PbZn in contact with Al2O3 / DFT-r2SCAN (remark: a learned potential made the glass; this method failed a lab check: effective work function on HfO₂) / effective workfunction Φ_eff 4.030 eV